Simulation summary

GGA-PBEsol gives ordered Ca3AsCl1.5Br1.5 [No. 99] a ρ of 3.169 g/cm^3, a mean NN distance of 2.848 Å, a lattice constant a of 5.782 Å and a c of 11.54 Å.